Simulation summary

GeTe₄Zr(110) (space group Cmc2₁, no. 36), 11.5 Å thick film by PET-OMat-S (machine-learned potential) => surface energy 0.51 J/m²